{"formula": "In3GaTe2SeS", "sg": "Cm, monoclinic", "case": "shear strain of +6.75% between the [001] and [010] directions", "xc": "HSE06+D3(BJ)", "calculated band-gap energy [eV]": 1.10}
{"formula": "CoWN2", "sg": "P6_3mc, hexagonal", "xc": "HSE", "remark": "not the ground state; without LO-TO splitting", "ω_max(Γ) [cm⁻¹]": 867}
{"formula": "HfTiSe2Te2", "sg": "Pm, monoclinic", "xc": "optB88-vdW", "density of states N(E) averaged over approximately E_F ± 0.2 eV [states/eV per atom]": 0.305}
{"formula": "Hg2SnGeP4", "sg": "I-4, tetragonal", "xc": "PET-OMat-S (machine-learned potential)", "mean atomic volume [Å³ per atom]": 24.8}
{"formula": "LiSn2I5", "sg": "C2, monoclinic", "xc": "r²SCAN", "min. I–1NN distance [Å]": 2.893, "longest I–X distance (X = first-shell neighbor) [Å]": 3.454}
{"formula": "α-WC", "case": "shear strain of +6.75% between the [0001] and [11-20] directions", "xc": "LDA", "density of states N(E) averaged over approximately E_F ± 0.2 eV [states/eV per atom]": 0.166, "avg. Fermi velocity v_F [10⁵ m/s]": 5.249}
{"formula": "B2NP", "sg": "R3m, rhombohedral", "case": "-0.75% (0001) biaxial strain", "xc": "GFN1-xTB (tight binding)", "E(ε) − E(0) [meV per atom]": 1.555, "mean in-plane stress σ_∥ (positive = tensile) [GPa]": -3.800}
{"formula": "La3In2", "sg": "Immm, orthorhombic", "case": "-1.2% (010) biaxial strain", "xc": "rMS-RPBEl", "density of states N(E) averaged over approximately E_F ± 0.2 eV [states/eV per atom]": 0.824}